First-principles data

S on C's site at the threading edge (a-type) dislocation in hexagonal SiC [No. 186] (4H stacking, [0001] line with b = 1/3⟨11-20⟩, glide on (1-100), lowest-energy reconstruction found for the core, single defect per 10.1 Å length of dislocation) was studied in r²SCAN (remark: not checked against measurements), where its +1/0 charge-state transition energy at the dislocation core, referenced to the bulk valence band edge equals 0.95 eV, its +2/+1 charge-state transition energy in the bulk crystal, away from the dislocation, referenced to the bulk valence band edge equals 2.14 eV and its +1/0 charge-state transition energy in the bulk crystal, away from the dislocation, referenced to the bulk valence band edge equals 2.36 eV.